| Crystal | Method | Remark | Thermal conductivity (Allen-Feldman, 300 K) [W m-1 K-1] | 300 K thermal diffusivity [mm²/s] |
|---|---|---|---|---|
| melt-quenched amorphous Si₅₃C₄₇ (at.%, ρ = 2.259 g/cm³) | r2SCAN+rVV10 | a learned potential made the glass; this method failed its lab check; its conductivities tend to be low | 0.946 | 0.538 |
| melt-quenched amorphous (SiO₂)₀.₅₉(MgO)₀.₃₁₇(La₂O₃)₀.₀₆(K₂O)₀.₀₃₃ | r2SCAN+rVV10 | a learned potential made the glass; this method failed its lab check; its conductivities tend to be low | 0.790 | 0.391 |
| melt-quenched amorphous (La₂O₃)₀.₉₀₅(ZrO₂)₀.₀₉₅ | r2SCAN+rVV10 | a learned potential made the glass; this method failed its lab check; its conductivities tend to be low | 0.723 | 0.351 |
| melt-quenched amorphous (ZrO₂)₀.₅₆₅(HfO₂)₀.₃₀₅(La₂O₃)₀.₁₃ | r2SCAN+rVV10 | a learned potential made the glass; this method failed its lab check; its conductivities tend to be low | 0.850 | 0.353 |
| melt-quenched amorphous (HfO₂)₀.₇₃₄(La₂O₃)₀.₁₄₆(Ta₂O₅)₀.₁₂ | r2SCAN+rVV10 | a learned potential made the glass; this method failed its lab check; its conductivities tend to be low | 0.769 | 0.321 |
| melt-quenched amorphous (Ga₂O₃)₀.₃₅₁(GeO₂)₀.₃₇₈(WO₃)₀.₂₇ | r2SCAN+rVV10 | a learned potential made the glass; the cells have voids; this method failed its lab check; its conductivities tend to be low | 0.564 | 0.272 |
| melt-quenched amorphous (ZnO)₀.₄₉₆(Ga₂O₃)₀.₂₂₆(In₂O₃)₀.₁₇₃(Al₂O₃)₀.₁₀₅ | r2SCAN+rVV10 | a learned potential made the glass; this method failed its lab check; its conductivities tend to be low | 0.746 | 0.296 |
| melt-quenched amorphous Ga₁₉Si₁₁Te₅₁Se₁₉ (at.%) | r2SCAN+rVV10 | a learned potential made the glass; this method failed its lab check; its conductivities tend to be low | 0.120 | 0.102 |
| amorphous Si42Al23Mg23Sr12 oxynitride with 44% N | r2SCAN+rVV10 | a learned potential made the glass; this method failed its lab check; its conductivities tend to be low | 1.02 | 0.470 |
| melt-quenched amorphous (In₂O₃)₀.₅₅(ZnO)₀.₄₅ | r2SCAN+rVV10 | a learned potential made the glass; this method failed its lab check; its conductivities tend to be low | 0.816 | 0.319 |
| melt-quenched amorphous (HfO₂)₀.₆₆₇(Ta₂O₅)₀.₀₉₃(ZrO₂)₀.₁₈₆(PbO)₀.₀₅₅ | r2SCAN+rVV10 | a learned potential made the glass; this method failed its lab check; its conductivities tend to be low | 0.774 | 0.317 |
| amorphous 86SiO₂–14ZnO (mol%) | r2SCAN+rVV10 | a learned potential made the glass; this method failed its lab check; its conductivities tend to be low | 0.879 | 0.509 |